Calculated properties

Compound; Case; Functional; Remark; Triply degenerate eigenvalue of the elastic dipole tensor (q = 0, > 0 for dilatation of the crystal) [eV]
3C-carborundum; interstitial Mo, in the lowest-energy configuration along its migration path; hybrid DFT (HSE06); not checked against measurements; 26.5